[r²SCAN] SrMg3 (R-3m): elastic modulus c11 = 52.0 GPa, elastic modulus c12 = 19.2 GPa, elastic modulus c13 = 15.2 GPa, elastic modulus c33 = 59.6 GPa, elastic modulus c44 = 18.9 GPa, elastic modulus c14 = 2.3 GPa
[r²SCAN] Pt9ZnAl2 (P4/mmm): elastic modulus c11 = 329 GPa, elastic modulus c12 = 201 GPa, elastic modulus c13 = 201 GPa, elastic modulus c33 = 329 GPa, elastic modulus c44 = 115 GPa, elastic modulus c66 = 114 GPa
[r2SCAN+rVV10] Ag2CdSiSe3S (Cm): elastic modulus c44 = 14.3 GPa, elastic modulus c55 = 17.3 GPa, elastic modulus c66 = 8.9 GPa, elastic modulus c15 = 1.3 GPa, elastic modulus c25 = 3.5 GPa, elastic modulus c35 = 3.2 GPa
[r²SCAN] TaW (C2/m): elastic modulus c11 = 390 GPa, elastic modulus c12 = 184 GPa, elastic modulus c13 = 192 GPa, elastic modulus c22 = 399 GPa, elastic modulus c23 = 193 GPa, elastic modulus c33 = 369 GPa
[r2SCAN+rVV10] C20H12N2O4Pb (P-1): elastic modulus c11 = 22.5 GPa, elastic modulus c12 = 14.9 GPa, elastic modulus c13 = 5.1 GPa, elastic modulus c22 = 46.0 GPa, elastic modulus c23 = 11.9 GPa, elastic modulus c33 = 26.0 GPa
[r²SCAN] LuIr2 (Fd-3m): elastic modulus c11 = 330 GPa, elastic modulus c12 = 174 GPa, elastic modulus c44 = 121 GPa
[r2SCAN+rVV10] C5H8LiNO4 (P1): elastic modulus c45 = 0.0 GPa, elastic modulus c46 = -1.3 GPa, elastic modulus c56 = 0.7 GPa
[r2SCAN+rVV10] C18H24Au2Cl2N8P2 (P-1): elastic modulus c11 = 19.5 GPa, elastic modulus c12 = 8.5 GPa, elastic modulus c13 = 9.0 GPa, elastic modulus c22 = 15.9 GPa, elastic modulus c23 = 12.9 GPa, elastic modulus c33 = 17.9 GPa
[r²SCAN] SrAg3O4 (Pm-3n): elastic modulus c11 = 179 GPa, elastic modulus c12 = 104 GPa, elastic modulus c44 = 31.5 GPa
[r²SCAN] K2S2O5 (P2_1/m): elastic modulus c46 = 0.4 GPa
[r²SCAN] NASICON-type magnesium titanium phosphate: elastic modulus c11 = 244 GPa, elastic modulus c12 = 102 GPa, elastic modulus c13 = 60.4 GPa, elastic modulus c33 = 139 GPa, elastic modulus c44 = 53.1 GPa, elastic modulus c14 = -5.2 GPa
[r2SCAN+rVV10] C8H18BrLiN2O4 (Fdd2): elastic modulus c11 = 26.0 GPa, elastic modulus c12 = 10.3 GPa, elastic modulus c13 = 16.6 GPa, elastic modulus c22 = 34.0 GPa, elastic modulus c23 = 6.8 GPa, elastic modulus c33 = 17.2 GPa
[r2SCAN+rVV10] Zn4MnTe5 (I-4): elastic modulus c11 = 73.5 GPa, elastic modulus c12 = 35.6 GPa, elastic modulus c13 = 40.9 GPa, elastic modulus c33 = 68.6 GPa, elastic modulus c44 = 28.9 GPa, elastic modulus c66 = 23.6 GPa
[r²SCAN] MoRu6Al5 (Immm): elastic modulus c11 = 403 GPa, elastic modulus c12 = 155 GPa, elastic modulus c13 = 149 GPa, elastic modulus c22 = 401 GPa, elastic modulus c23 = 154 GPa, elastic modulus c33 = 405 GPa
[r2SCAN+rVV10] Rb2CuBr2Cl2 (Cmce): elastic modulus c44 = 12.6 GPa, elastic modulus c55 = 3.1 GPa, elastic modulus c66 = 3.1 GPa
[r²SCAN] CsMoO2F3 (Imma): elastic modulus c44 = 3.4 GPa, elastic modulus c55 = 14.1 GPa, elastic modulus c66 = 7.2 GPa
[r²SCAN] CuMg2O3 (C2/m): elastic modulus c44 = 107 GPa, elastic modulus c55 = 84.8 GPa, elastic modulus c66 = 137 GPa, elastic modulus c15 = -38.3 GPa, elastic modulus c25 = -11.5 GPa, elastic modulus c35 = -52.9 GPa
[r2SCAN+rVV10] BiSb3 (R-3m): elastic modulus c11 = 91.3 GPa, elastic modulus c12 = 26.6 GPa, elastic modulus c13 = 24.4 GPa, elastic modulus c33 = 36.6 GPa, elastic modulus c44 = 28.3 GPa, elastic modulus c14 = 17.4 GPa
[r2SCAN+rVV10] C12H10Cl2N4Zn (C2/c): elastic modulus c44 = 4.8 GPa, elastic modulus c55 = 3.4 GPa, elastic modulus c66 = 6.6 GPa, elastic modulus c15 = -0.4 GPa, elastic modulus c25 = 2.4 GPa, elastic modulus c35 = 7.2 GPa
[r²SCAN] Sm2CoGa8 (P4/mmm): elastic modulus c11 = 164 GPa, elastic modulus c12 = 43.7 GPa, elastic modulus c13 = 42.9 GPa, elastic modulus c33 = 162 GPa, elastic modulus c44 = 48.0 GPa, elastic modulus c66 = 49.6 GPa
[r²SCAN] Fr2Np2O7 (C2/m): elastic modulus c46 = 0.1 GPa
[r2SCAN+U] CoV3(PO4)4 (P1): elastic modulus c44 = 58.5 GPa, elastic modulus c55 = 44.2 GPa, elastic modulus c66 = 43.3 GPa, elastic modulus c14 = 0.1 GPa, elastic modulus c15 = 3.4 GPa, elastic modulus c16 = 1.0 GPa
[r2SCAN+U] UOCl2 (Pbam): elastic modulus c44 = 10.5 GPa, elastic modulus c55 = 16.9 GPa, elastic modulus c66 = 11.9 GPa
[r2SCAN+rVV10] CAs2O5 (P1): elastic modulus c24 = 10.2 GPa, elastic modulus c25 = 11.2 GPa, elastic modulus c26 = 29.9 GPa, elastic modulus c34 = 26.1 GPa, elastic modulus c35 = 18.1 GPa, elastic modulus c36 = 9.6 GPa
[r²SCAN] Pd6Au2Zn (C2/m): elastic modulus c46 = 0.7 GPa
[r²SCAN] Ba8Au3N (C222): elastic modulus c11 = 22.9 GPa, elastic modulus c12 = 10.1 GPa, elastic modulus c13 = 11.8 GPa, elastic modulus c22 = 18.5 GPa, elastic modulus c23 = 8.1 GPa, elastic modulus c33 = 32.6 GPa
[r²SCAN] Sr2AgZn3 (Cm): elastic modulus c11 = 62.8 GPa, elastic modulus c12 = 32.1 GPa, elastic modulus c13 = 23.8 GPa, elastic modulus c22 = 77.0 GPa, elastic modulus c23 = 30.9 GPa, elastic modulus c33 = 61.5 GPa
[r²SCAN] NdCoAl4 (Pmma): elastic modulus c44 = 89.9 GPa, elastic modulus c55 = 57.9 GPa, elastic modulus c66 = 94.8 GPa
[r²SCAN] Ca2Au2ZnIn3 (Cm): elastic modulus c46 = -0.7 GPa
[r²SCAN] CuNbO3 (C2/m): elastic modulus c11 = 100 GPa, elastic modulus c12 = 30.9 GPa, elastic modulus c13 = 49.2 GPa, elastic modulus c22 = 86.0 GPa, elastic modulus c23 = 34.1 GPa, elastic modulus c33 = 181 GPa
[r2SCAN+rVV10] RbMg3CdSb3 (Pmm2): elastic modulus c44 = 7.8 GPa, elastic modulus c55 = 7.4 GPa, elastic modulus c66 = 16.1 GPa
[r2SCAN+rVV10] BaAgScTe3 (Cmcm): elastic modulus c44 = 15.0 GPa, elastic modulus c55 = 24.1 GPa, elastic modulus c66 = 32.4 GPa